Formula	Space group	Theory	Remark	Result
Ca5As5P3	Cm	r²SCAN	-	harmonic average of the effective mass of holes over crystal directions 0.606 mₑ; highest zone-center phonon frequency of the computed cell 456.2 1/cm; energy of mixing ΔE_mix (reference states: Ca5P8 and Ca5As8, both in space group C2/m) -16.79 meV atom⁻¹
CaB2SiS6	P1, No. 1	r2SCAN+D4	doubtful	harmonic average of the effective mass of holes over crystal directions 1.081 mₑ